DFT results

Task: estimate the r²SCAN+rVV10 result for the band of the bend of OH bonded to Hf and Si (one mode per cell) at the reacting site after the step B-O-H* + HfCl4 → B-O-HfCl3* + HCl (earlier: BCl3 binds at O-H and loses Cl as HCl, then H2O replaces the grafted group's Cl with OH, releasing HCl (twice)) on Q³ α-cristobalite SiO2(101) surface (4.9 SiOH nm⁻²) (1.6 nm² surface cell) (remark: such values missed their lab check in r2SCAN+rVV10; the product may have lower forms).
Answer: harmonic frequency ω 1030 cm⁻¹ and harmonic wavenumber with deuterium substituted for hydrogen 795 cm⁻¹

Q: What does r²SCAN give for a periodically ordered alloy containing 1 O_N per 8 N lattice sites in aluminum nitride (P63mc) (wurtzite structure, neutral Al8N7O cell (P1 symmetry), tensile loading along [0001] with all other stress components relaxed to zero) (remark: the cell distorts with no load, and only one orientation of that was followed; a metastable form, as the cell has a lower one with no load)?
A: The Cauchy stress at 1% tensile strain is 3.41 GPa, the Cauchy stress at 2.5% tensile strain is 8.60 GPa, the Cauchy stress at 5% tensile strain is 17.1 GPa, the Cauchy stress at 7.5% tensile strain is 25.0 GPa, the Cauchy stress at 10% tensile strain is 31.4 GPa and the Cauchy stress at 12.5% tensile strain is 35.9 GPa.

Q: What does rev-vdW-DF2 on r²SCAN+rVV10 geometries give for the reaction B-N + CH3OH → B-OCH3 + H-N of one molecule with one B-N bond in amorphous SiBCN network in which 8% of the atoms are hydrogen (simulation cell Si28B24N54C8H10) (lowest of all such bonds tested) (remark: the same calculation in r2SCAN+rVV10 missed its lab check on reaction energies; the glass is a bond-switching model; this glass's gap and easiest reactions may be those of defects; the attacked bond doesn't fully break)?
A: The Δ_rE relative to the infinitely separated molecule and glass, negative if exoergic is -2.42 eV.

Task: estimate the ωB97M-V/SMD//B3LYP-D4 result for the aqueous oxidation of the Ge-Ge bond of GeH(GeH3)2-GeH3 (a cluster model of germanium) by H2O2 with HF (3 further explicit waters, etchant at 1 mol/L, its parts already together, one-step oxidation) (remark: this method missed its lab check; probably too high, as this functional overestimates saddles with a long O-O bond).
Answer: Gibbs free energy of activation from the separated reactants, 2 × Ge–O formed, Ge–Ge and O–O broken, H transferred, T = 25 °C 160.5 kJ/mol

Q: What does HSE06-D3(BJ)//r²SCAN+rVV10 give for the etch step I2(g) → I (on the site's neighbour I) + I (on the site's neighbour Si), with the surface's Si-Si (the named bond) parted (the first reaction of I2 near the Si-Si chain bond of (*Si)(*SiH)SiI2; once the site has reacted with 1 HI) on Si(110) with a monolayer of H (one on each outermost Si atom) (cell area 1.25 nm²) (remark: its k-points omit Γ, so the gap may be too wide)?
A: The theoretical initial thin-slab band gap including surface states is 2.22 eV, the vacuum-aligned HOMO level of the starting slab is -5.85 eV, the position of the slab's lowest empty level prior to reaction, with the vacuum level set to zero is -3.63 eV, the theoretical energy gap E_g of the thin slab with its surface states at the transition state is 1.71 eV and the theoretical HOMO–LUMO gap of the thin slab with the reaction products adsorbed, including surface states is 1.59 eV.

Task: estimate the HSE result for interstitial gallium near the interface between amorphous Al2O3 and the underlying amorphous InGa3Zn2O8 (6.8 Å into the amorphous InGa3Zn2O8 from interface 1, bonded to 4 O at charge +3, bonded to 1 In + 3 O at charge +1) (remark: one site in one model; a metastable level; includes a wider rearrangement of the stack; not converged with the cell's size; this method missed its lab check; includes rebonding).
Answer: vertical charge transition level above the VBM of amorphous InGa3Zn2O8 (charge +2 → +1) 2.99 eV, reorganization energy in the final charge state, q = +2 → +1 1.37 eV, vertical charge transition level above the VBM of amorphous InGa3Zn2O8 (charge +1 → +2) 0.60 eV, reorganization energy in the final charge state, q = +1 → +2 1.01 eV and mass-weighted atomic displacement on charge capture or emission, ΔQ (+2/+1) 34.3 amu^½ Å

Task: estimate the PBEsol on HSE06 geometries result for substitutional Sn on the In site neighboring substitutional Mg on the In site (Sn_{In}–Mg_{In}) in c-indium oxide (charge +1, spin 1/2, on the In site with 6 O at a mean 2.18 Å and the In site with 6 O at a mean 2.19 Å, about C1 symmetry, nucleus: In with 6 O at 2.13 to 2.27 Å, 4.64 Å from the atom with the most spin) (remark: the isotropic part lacks core polarization).
Answer: isotropic part of the ¹¹⁵In hyperfine interaction -79.2 MHz and axial component of the ¹¹⁵In hyperfine tensor, (A∥ − a_iso)/2 5.29 MHz

Q: What does r²SCAN give for substitutional Ti on the Nb site (Ti_{Nb}) in niobium carbide (Fm-3m) (chemical-potential range limited by precipitation of the pure elements or by vacancies forming spontaneously, without other compounds as competing phases) (remark: not checked against measurements)?
A: The dissolution energy of Ti from bulk Ti (Nb-rich) is -2.25 eV and the dissolution energy of Ti from bulk Ti (C-rich) is -2.31 eV.